## fluorine-modified α-Al2O3(1-102) (8.2 O/nm² of the bare surface replaced, each by 2 F), 1.22 nm² cell
HSE06//r2SCAN+rVV10 results
remark: a rebuilt layer, which a real surface needn't reach
vacuum level offset between the modified and unmodified surfaces (modified minus unmodified), referenced to the bulk-like region of the slab: 2.35 eV

## amorphous InZnO_x (In/Zn = 1/5), O atom (bonded to 4 Zn; 3.48 Å from the defect) at an O vacancy (charge 0; the missing O was bonded to 4 Zn; nearest metals Zn at 1.6 Å, Zn at 1.8 Å, Zn at 1.8 Å, Zn at 2.2 Å and Zn at 2.7 Å)
r2SCAN results
remark: not checked against measurements; a learned potential made the glass; it may ionize in a larger cell; with the core hole its sign may differ
O 1s BE shift (initial state only) vs. mean O BE of the defect-free film: 0.07 eV
initial-state O 1s core-level binding energy shift relative to the same atom in the defect-free structure: -0.01 eV

## hydroxylated wurtzite ZnO(10-10) with 3.0 terminal OH, 3.0 bridging OH and 3.0 H2O per nm², adsorbed product of the step O-H* + Ta(NMe2)5 → O-Ta(NMe2)4* + HNMe2, coverage 0.75 per nm²
r2SCAN on r2SCAN+rVV10 geometries results
remark: the product may have lower forms
adsorbate-induced VL shift vs. the surface before adsorption: -0.10 eV

## In-Ga-Zn oxide (amorphous, 3:2:1 metal atomic ratio), O atom (neighbours In at 2.02 Å (which has 5 O), In at 2.13 Å (6 O), In at 2.16 Å (5 O), In at 2.51 Å (5 O); 2.73 Å from the defect) at an O vacancy holding one H (charge +1; as H on metal; the missing O was bonded to 2 In, 1 Ga and 1 Zn; nearest metals Ga at 1.8 Å, Zn at 2.1 Å, In at 2.2 Å, In at 2.5 Å and In at 3.4 Å)
HSE06 on r2SCAN geometries results
remark: such values missed their lab check; a learned potential made the glass
¹⁷O quadrupole coupling constant (C_Q): 2.98 MHz
η (EFG): 0.58

## amorphous GaZnO_x (Ga/Zn = 1/1), Ga atom (bonded to 4 O; 3.45 Å from the defect) at an O vacancy (charge +2; the missing O was bonded to 1 Ga and 2 Zn; nearest metals Zn at 2.5 Å, Zn at 2.5 Å, Ga at 2.8 Å, Ga at 3.1 Å and Ga at 3.4 Å)
r2SCAN results
remark: not checked against measurements; a learned potential made the glass; includes a lasting rearrangement of the glass; without the cell's charged background, about 0.2 eV higher per unit of positive charge; with the core hole its sign may differ
Ga 1s BE shift (initial state only) vs. mean Ga BE of the defect-free film: 0.14 eV
initial-state Ga 1s core-level binding energy shift relative to the same atom in the defect-free structure: 0.05 eV

## bare monoclinic ZrO2(001) substrate, ordered monolayer of the alcohol C8H18O (R-OH → RO* + H*, R = octyl, H* on a surface anion), 2.48 molecules per nm², 2 per cell
rev-vdW-DF2 results
remark: this kind of calculation missed its lab check
SAM thickness (uncoated surface's top atom to molecules' top atom, H atoms excluded): 5.5 Å

## loss of one H atom from adsorbed CH3CHCHC to the Pt(111) surface, leaving CH2CHCHC* and H*
rev-vdW-DF2 results
remark: this method missed its lab check; the barrier may be too low, as DFT didn't follow the whole path
ETS − EIS, with the adsorbed reactant as initial state: 0.76 eV

## rearranged form of bare β-Si3N4(0001), one impact of a neutral 5 eV Cl atom, incident along the normal, aimed at a point 0.1 Å from the highest Si atom, on a line that passes 0.10 Å from Si 0.6 Å below the top and 1.66 Å from N at the top, slab at 0 K, depths below the host's highest atom, negative above it
r2SCAN molecular dynamics results
remark: one trajectory, not a mean
instantaneous penetration depth of the projectile at 119 fs: -1.60 Å
instantaneous penetration depth of the projectile at 161.2 fs: -2.03 Å
instantaneous penetration depth of the projectile at 203.3 fs: -1.84 Å
instantaneous penetration depth of the projectile at 245.4 fs: -1.73 Å

## bare AlN(10-10), ordered monolayer of the thiol C7H8S (R-SH → RS* + H*, R = benzyl, H* on a surface anion)
r2SCAN+rVV10 on rev-vdW-DF2 geometries results
remark: not checked against measurements; a small difference, which magnifies errors
differential reaction energy per molecule from 2.59 to 3.24 molecules/nm² (negative = favorable): -2.9 eV
differential reaction energy per molecule from 3.24 to 4.32 molecules/nm² (negative = favorable): -3.3 eV

## clean c-TaN(100) with a distorted structure, intact adsorbed MgCp2, coverage 0.65 per nm²
r2SCAN on r2SCAN+rVV10 geometries results
remark: the thin slab distorts; the surface is metastable, as it has a lower form; partly dissociated, with a bond stretched by over 18%
surface work function in the presence of the adsorbate: 3.07 eV

## five-coordinate site of α-AlF3(01-12), reaction Al(OiPr)2* + F* + iPrOH(g) → Al(OiPr)3* + HF(g) at a top Al atom (originally bonded to 5 F), 1.92 nm² cell
ωB97M-V//r2SCAN+rVV10 results
remark: not checked against measurements; a state may be metastable
reaction energy of the ligand's uptake: 0.80 eV

## initially bare monoclinic HfO2(-111), after adding 10.7 HCl per nm², one impact of a neutral 25 eV Ar atom, incident along the normal, on a line that passes 1.65 Å from Cl 1.4 Å below the top and 0.67 Å from H 4.0 Å below the top, slab at 0 K
r2SCAN molecular dynamics results
remark: the total energy wasn't well conserved; one trajectory, not a mean
largest kinetic energy acquired by a recoiling O atom of the target: 7.56 eV
largest kinetic energy acquired by a recoiling Hf atom of the target: 1.41 eV
largest kinetic energy acquired by a recoiling H atom of the target: 1.08 eV
largest kinetic energy acquired by a recoiling Cl atom of the target: 2.44 eV

## nitrided SiO2 on 4H-SiC(11-20), C atom (bonded to 1 C at 1.63 Å and 3 Si at 1.91 to 1.95 Å; bonded to the added C; 3.6 Å into the 4H-SiC from the interface) at C on Si's site (charge 0; 2.3 Å into the 4H-SiC from the interface) in a stack
PBEsol ΔSCF on HSE06 geometries results
remark: atoms' shifts narrowly missed their lab check; one small model of the interface
C 1s CLS vs. the same atom with the defect absent: 0.66 eV
C 1s ΔBE, initial-state part (with defect minus without, same atom): 0.76 eV
final-state contribution to the C 1s core-level shift relative to the same atom without the defect: -0.10 eV

## gallium nitride in P6_3mc, #186, Sc_Ga at an a-type edge threading dislocation, Burgers vector 1/3⟨11-20⟩, line along [0001], glide plane (1-100), core structure: 5/7 ring, one defect per 10.4 Å of line
r2SCAN results
d_min(Sc–X) in bulk, X = any neighboring atom, charge state 0: 2.06 Å
Löwdin charge of Sc in the bulk, charge state 0: 1.21 e
ΔV_rel (bulk, q = 0): 5.7 Å^3

## Σ3 (112)[1-10] symmetric tilt CSL boundary in CsCl-type RhAl with Rh substituted by Mg, one solute atom per 0.87 nm²
RPBE results
remark: not checked against measurements
Δ(2γ_int) per solute atom in the Rice-Wang model, solute at its most stable site on either fracture surface (negative = embrittling): -1.44 eV

## α-cristobalite SiO2(101) with 4.9 Q³ silanols/nm², C atom (in C2H3Cl2HfO2; bonded to 3 H and C) of the adsorbed product of the step O-HfCl3* + AcOH → O-HfCl2(OAc)* + HCl (earlier: HfCl4 binds at O-H and loses Cl as HCl), coverage 0.61 per nm²
r2SCAN ΔSCF on r2SCAN+rVV10 geometries results
remark: not checked against measurements; the product may have lower forms
ΔEB(C 1s) relative to C coordinated by 3 H and one C in AcOH gas: -0.26 eV
initial-state C 1s binding energy shift with respect to C bound to 3 H and another C in gaseous AcOH: 0.54 eV
core-hole screening contribution to the C 1s binding energy shift with respect to C bound to 3 H and another C in gaseous AcOH: -0.80 eV